First-principles data

We ran DFT-PBE on a sheet of S1 Ta3 Te5 (remark: doubtful) and found that its vacuum work function is 4.39 eV. When the (100) surface plane of potassium cadmium antimonide KCdSb in P4/nmm (thickness t = 19.2 Å) is calculated with DFT-r2SCAN, the average nearest-neighbor distance is 3.125 Å, the geometric slab thickness excluding atomic radii is 17.13 Å and the min. internuclear distance is 2.806 Å.